When a (120)-oriented Sr3WN4 surface (Pmn2_1, no. 31) is calculated with r2SCAN, the surface energy is 0.8 J/m2. When a (331)-oriented CoNiBe2 surface (Fm-3m, no. 225) (NSP calculation) is calculated with r2SCAN, the surface energy is 3.4 J/m2. We ran r2SCAN on the (011) surface of Ti6TaSnO (Pmn21) and found that its surface energy is 2.0 J/m2. We ran r2SCAN on a (100)-oriented SiSBr2 surface (C2/c, no. 15) and found that its surface energy is 0.0 J/m2. We ran r²SCAN+U+rVV10 on a (100)-oriented Cu3O4 surface (C2/m, no. 12) (remark: perhaps lowered by a distortion) and found that its surface energy is 0.6 J/m2. We ran r2SCAN on a (111)-oriented SrLaMgTaO6 surface (Pc, no. 7) and found that its surface energy is 1.4 J/m2. We ran r2SCAN on a (111)-oriented SrGa2B2O7 surface (Cmcm, no. 63) and found that its surface energy is 1.1 J/m2. When a (001)-oriented IrOsSbTeSeS surface (Pc, no. 7) is calculated with r²SCAN+rVV10 (remark: may be polar), the surface energy is 1.4 J/m2. We ran r²SCAN+rVV10 on the (10-11) surface of Ca3TeSe2 (P63/mmc) (remark: may be polar) and found that its surface energy is 0.8 J/m2. When the (001) surface of HfGe2 (P4/nmm) is calculated with r2SCAN, the surface energy is 0.7 J/m2. When the (110) facet of Bi2O2(SO4) (C2/c, no. 15) is calculated with r2SCAN, the surface energy is 0.5 J/m2. We ran r2SCAN on a (001)-oriented RbAlSi surface (P4/nmm, no. 129) and found that its surface energy is 0.1 J/m2.